{"compound": "Ni₂Ir", "space_group": "Cm, #8", "method": "r2SCAN", "Ni 3d PDOS at EF (states/eV/Ni atom)": 1.25, "Ir 5d PDOS at EF (states/eV/Ir atom)": 0.74}
{"compound": "BiCu2F6", "space_group": "C2/m", "method": "r2SCAN", "net spin moment [μB/atom]": 0.11}